compound  symmetry  case  functional  remark  result
pristine NiAl(110)  -  C atom (bonded to H and 2 C, and to Ni of the surface) of adsorbed MgCp2 (with a ligand detached from its metal), coverage 1.08 per nm²  r2SCAN ΔSCF on r2SCAN+rVV10 geometries  not checked against measurements; partly dissociated, with a bond stretched by over 18%  core-level C 1s binding-energy shift (relative to C bonded to H, 2 C and Mg in gaseous MgCp2, after adding the adsorbate-free surface's work function) -1.13 eV; initial-state part of the C 1s shift (relative to C bonded to H, 2 C and Mg in gaseous MgCp2, after adding the adsorbate-free surface's work function) 1.45 eV; final-state (screening) part of the C 1s shift (relative to C bonded to H, 2 C and Mg in gaseous MgCp2, after adding the adsorbate-free surface's work function) -2.58 eV
regular Si-Si bond near the SiO2/Si0.75Ge0.25(001) interface with Si0.75Ge0.25 strained to Si  -  1.6 Å into the Si0.75Ge0.25 from interface 1, total charge 0, reaction: Si-Si + H2S → Si-SH + H-Si  r2SCAN meta-GGA  one path at one site in one model; an end point may not be fully relaxed; more than one step, with one saddle converged; the products have a lower arrangement; not checked against measurements  reverse energy barrier 0.98 eV
gas-phase dissociation PtHMe(cod) → PtH(cod) + CH3  -  cod: 1,5-cyclooctadiene  B2GP-PLYP-D3(BJ)//ωB97X-D3(BJ)  not checked against measurements  bond dissociation energy at 0 K 3.11 eV
clean Au(111) single-crystal surface  -  ordered monolayer of the sulfonic acid C10H5F17O3S (R-SO3H → RSO3* + ½ H2, R = 1H,1H,2H,2H-perfluorodecyl), 2.75 molecules per nm², 1 per cell  r2SCAN+rVV10 on rev-vdW-DF2 geometries  this kind of calculation missed its lab check; such changes were mostly too negative; without the herringbone reconstruction  ΔΦ 0.78 eV
clean Ge(100)-p(2×2) surface with asymmetric dimers  -  Ga atom (in C4H10Ga; bonded to 2 C, and to 2 Ge of the surface) of reacted GaEt3 (split into C4H10Ga (on Ge) and C2H5 (on Ge)), coverage 0.78 per nm²  r2SCAN ΔSCF on r2SCAN+rVV10 geometries  its lab check passed, but had no case like this; its calibration, in a metal, may not carry over; other products may be lower  Ga 2p3/2 core ionization energy (relative to the vacuum level of the surface with no adsorbate, calibrated using one experimental peak) 1120.96 eV
wurtzite AlN  P63mc  interstitial O, net spin 0 μB at charge 0 and 1 μB at charge -1  r2SCAN meta-GGA  one charge is never the lowest (negative U); the carrier changes its orbital on the way; one vibration describes it poorly; such barriers missed their lab check, and real ones can be far lower  classical hole trapping barrier from configuration-coordinate potential energy curves, defect charge -1 before capture 0.35 eV
ruthenium (Ru)  P63/mmc  suspended (11-20)-oriented film, 0.68 nm in thickness,, 5 atomic layers, with 5 H atoms/nm² adsorbed in an ordered layer on the top face  r2SCAN meta-GGA  not checked against measurements; magnetic here, unlike the bulk, perhaps spuriously  energy of adsorption per hydrogen atom from 1/2 H2, negative when bound, neglecting zero-point vibrations -0.55 eV
Ir(111) with a quarter monolayer of O adsorbed at fcc hollows in a (2×2) pattern  -  surface Ir atom (bonded to H, O and 9 Ir; 1.2 Å below the adsorbate-free surface's top heavy atom; one of 2 alike) beside reacted SiH3(NMe2) (split into C2H7NSi (on Ir and O), H (on Ir) and OH (with O from the slab, with no bond to the surface)), coverage 0.98 per nm²  r2SCAN ΔSCF on r2SCAN+rVV10 geometries  its lab check passed, but had no case like this; other products may be lower  Ir 4f7/2 BE (vs. EF, one-point calibration to experiment) 60.67 eV; ΔEB(Ir 4f7/2) relative to the substrate line -0.14 eV; Ir 4f7/2 core-level shift excluding final-state screening, relative to the same line of the substrate -0.16 eV; final-state term of ΔEB(Ir 4f7/2) relative to the substrate peak 0.02 eV
clean C54-TiSi2(001)  -  Ti atom (bonded to 4 I, and to 2 Si and 2 Ti of the surface) of intact adsorbed TiI4, coverage 0.64 per nm²  r2SCAN ΔSCF on r2SCAN+rVV10 geometries  its lab check passed, but had no case like this; the thin slab distorts; the surface is metastable, as it has a lower form; partly dissociated, with a bond stretched by over 18%; its calibration, in a metal, may not carry over; less sure for a transition metal in a compound  Ti 2p3/2 BE (vs. EF, one-point calibration to experiment) 454.30 eV
decomposition of SiH2Cl2* to SiH2Cl* + Cl* on Co/Si-terminated CoSi(100) preloaded with 1.9 (EtCp)/nm²  -  1.56 nm² cell  r2SCAN+rVV10//rev-vdW-DF2  the same calculation in rev-vdW-DF2 missed its lab check on clean surfaces' barriers; it may split as it lands; the barrier may be too high, as the path starts above the reactants' lowest state; the slab's lower magnetic state isn't used  Ea from the adsorbed reactant 0.73 eV
4H-SiC  P63mc  Be on Si's site next to Ti on Si's site, 4H polytype, charge -1, spin 1/2, on the hexagonal site of Si and the quasi-cubic site of Si, about C1 symmetry, nucleus: Si with 4 C at 1.86 to 1.90 Å, 1.86 Å from the atom with the most spin, the 2nd highest in isotropic coupling's size of 3 such  DD-PBE0 on HSE06 geometries  -  Voronoi spin population of the atom 0.005 electrons
ordered Hf0.5Zr0.5O2  Pc  W–H defect pair (W_Hf–H_i), net spin 2 μB at charge +1 and 1 μB at charge 0, in a metastable form at charge +1  r2SCAN meta-GGA  a lower electronic state was found; such energies were too low in their lab check  vertical absorption energy for exciting an electron from the defect at charge 0 to the conduction band 4.40 eV